{"formula": "monoclinic V₃S₄", "sg": "C2/m, #12", "case": "spins alternating (010) planes", "xc": "DFT-PBE", "electronic density of states near the Fermi level (within about 0.4 eV) [states/eV per atom]": 0.525, "highest spin magnetic moment among all atomic sites [μ_B]": 1.560, "total energy referenced to the ferromagnetically initialised calculation [meV per V atom]": -4.15}